Formula & Symmetry & Case & Theory & Remark & Result \\
\hline
monoclinic ordered MoSe$_{0.25}$S$_{0.5}$Te$_{1.25}$ & Cm, #8 & - & r2SCAN+rVV10 & doubtful & electron effective mass 0.72 mₑ \\
rhombohedral Al$_7$P$_4$As$_3$ & R3, #146 & $\mathrm{Ge_{P}}$ center (site 2 of 2), 1 out of 12 & PET-OMat-S (machine-learned potential) & - & ΔE$_{sub}$ 2.04 eV \\
ZrPdAg & I4mm & (110) surface, 12.3 Å film & r²SCAN & - & electronic DOS in a window of about ±0.2 eV centered on the Fermi energy 0.572 states/eV per atom \\
monoclinic TiTaO$_4$ & P2$_1$/c, #14 & $\mathrm{V_{Ti}}^{×}$ center, supercell size: 36 atoms & HSE & doubtful: the run may have ended in a false, metastable or unconverged electronic or spin state & electronic DOS in a window of about ±0.4 eV centered on the Fermi energy 0.078 states/eV per atom; spin polarization near E$_F$ 90.55 %; largest local spin magnetic moment μ$_{spin}$ 0.681 μB \\
tetragonal InGa$_2$As$_3$ & P-4m2, #115 & $\mathrm{Ga_{i}}^{×}$ center, 24-atom supercell, elemental reference states & GGA-PBEsol & - & E$_{form}$ 2.17 eV \\
BaO & - & (10-10) film, about 8 Å thick, with Pb for the outermost Ba & HISS+SOC & - & electron affinity (EA) 3.05 eV \\
monoclinic YAg$_4$Al$_8$ & C2/m, #12 & $\mathrm{V_{Ag}}^{×}$ center, 26-atom supercell, elemental reference states & PET-OMAD-S (machine-learned potential) & - & E$_{form}$ 0.56 eV \\
monoclinic HfZrSeO$_5$ & Pm, #6 & - & PBE0 & - & calculated energy band gap 2.59 eV \\
(100) tetragonal TaMo surface & P4/nmm, #129 & 8.0-Å-thick slab & HSE & - & electronic DOS in a window of about ±0.2 eV centered on the Fermi energy 0.624 states/eV per atom \\
Hf3RuPd2 & P4/mmm & (110) surface, 6.8 Å film & PET-OMat-S (machine-learned potential) & - & γ$_{surf}$ 1.48 J m⁻² \\
tetragonal Mg$_4$RhCu$_3$ & P4/mmm, #123 & $\mathrm{Mg_{Cu}}^{×}$ center (site 3 of 3), supercell size: 32 atoms & GGA-PBEsol & - & electronic DOS in a window of about ±0.4 eV centered on the Fermi energy 0.396 states/eV per atom \\
hexagonal RbLuO$_2$ & P6$_3$/mmc, #194 & - & GGA-PBEsol & - & calculated smallest direct gap 3.470 eV \\
hexagonal Mg$_{15}$Y & P-6m2, #187 & $\mathrm{Cd_{Mg}}$ center (site 1 of 5), 1 out of 45 & r²SCAN & - & a-axis lattice constant 6.475 Å; lattice constant c 10.30 Å; ⟨d⟩ from the doped site to its 12 NNs 3.166 Å; volume change per atom -0.349 % \\
Ti5Pt4Pd & P4/mmm & - & EAM (force field) & - & arithmetic mean of the Voigt and Reuss shear moduli 33.98 GPa; Young's modulus (Voigt–Reuss–Hill average) 94.87 GPa; elastic stiffness constant C$_{11}$ 201.2 GPa; elastic stiffness constant C$_{12}$ 102.0 GPa; elastic stiffness constant C$_{13}$ 145.6 GPa; elastic stiffness constant C$_{33}$ 188.8 GPa \\
NbMo2ReS8 & Imm2 & - & HSE06+D3(BJ) & - & calculated largest spacing between adjacent energy levels near the Fermi level 1.210 eV; calculated gap between the highest occupied and lowest unoccupied levels 1.210 eV \\
Rb5Hg19 & I4/m & Au substituting for Hg (4-fold site), 1 in 19 & PET-OMAD-S (machine-learned potential) & - & ΔE$_{sub}$ 0.15 eV \\
orthorhombic BaPdS$_2$ & Cmcm, #63 & - & optPBE-vdW & - & arithmetic mean of the Voigt and Reuss shear moduli 18.20 GPa; Young's modulus (Voigt–Reuss–Hill average) 47.91 GPa; ν$_{VRH}$ 0.316; isotropic aggregate V$_P$ 3.721 km/s; polycrystalline shear wave velocity 1.929 km/s; Debye temperature Θ$_D$ from the average sound velocity 216.6 K \\
orthorhombic Ni$_3$Cu$_2$Ga & Cmmm, #65 & - & GGA-PBEsol & - & electronic DOS in a window of about ±0.2 eV centered on the Fermi energy 0.572 states/eV per atom; arithmetic mean of the Voigt and Reuss shear moduli 69.60 GPa; Young's modulus (Voigt–Reuss–Hill average) 186.5 GPa; ν$_{VRH}$ 0.340; isotropic aggregate V$_P$ 5.553 km/s; polycrystalline shear wave velocity 2.734 km/s \\
(100) tetragonal PdCo$_2$Ge$_2$ surface & P4/mbm, #127 & 6.8-Å-thick slab & r²SCAN & - & mean nearest-neighbour (NN) spacing 2.457 Å; slab thickness between the outermost nuclei 5.575 Å; smallest interatomic separation 2.396 Å \\
(001) monoclinic TaPt$_3$Ni surface & C2/c, #15 & 8.9-Å-thick slab & HSE & - & electron work function 5.14 eV \\
(010) monoclinic ordered CdS$_{0.4}$Se$_{0.4}$Te$_{0.2}$ surface & Cm, #8 & 4.3-Å-thick slab & HSE & - & calculated smallest direct gap 2.887 eV \\
monoclinic ordered MoSe$_{0.5}$Te$_{1.5}$ & P2/m, #10 & $\mathrm{P_{Se}}$ center, 1 out of 4 & DFT-LDA & doubtful: it includes the strain energy of another functional's geometry & ΔE$_{sub}$ 0.99 eV \\
monoclinic Ba$_3$In$_4$Ge$_2$ & C2/m, #12 & $\mathrm{V_{In}}^{×}$ center (next to 1 Ge and 2 In), supercell size: 27 atoms & optB88-vdW & - & electronic DOS in a window of about ±0.4 eV centered on the Fermi energy 0.388 states/eV per atom \\
triclinic Sc$_2$Bi$_3$SbTe$_9$ & P1, #1 & $\mathrm{Te_{Sc}}^{×}$ center (site 2 of 2), 30-atom supercell, elemental reference states & DFT-LDA & doubtful: it includes the strain energy of another functional's geometry & E$_{form}$ 3.64 eV \\